intermediate (INT) along the aqueous-phase pathway for In–P bond breaking by the OH⁻ anion in the In(OH)2(H2O)-PH2 cluster model of InP, 6 further explicit waters, etchant at 1 mol/L, hydrolysis; at this point: with the bond broken and no new group other than water on the metal by B3LYP-D4/C-PCM -> In-P distance (bond to the leaving group) 4.693 Å
the second transition state in the aqueous cleavage of the In-P bond of In(OH)2(H2O)-PH2 (a cluster model of InP) by acetic acid, 3 further explicit waters, etchant at 1 mol/L, a path on which the metal first binds the new group; at this point: In-O forms by B3LYP-D4/C-PCM -> In-P distance (bond to the leaving group) 2.517 Å, magnitude of the imaginary frequency 59 cm-1, In-O distance (forming bond) 2.753 Å, angle between the forming bond and the bond to the leaving group 162 degrees
protonolysis reaction InCl3(g) + PH3(g) → In(PH2)Cl2(g) + HCl(g) by ωB97X-D3(BJ) -> In-P distance (new bond in the first product) 2.44 Å, In-P Mayer bond order (new bond in the first product) 1.08, Hirshfeld charge on the In in the first product 0.56 e, H-Cl distance (new bond in the second product) 1.28 Å, H-Cl Mayer bond order (new bond in the second product) 0.99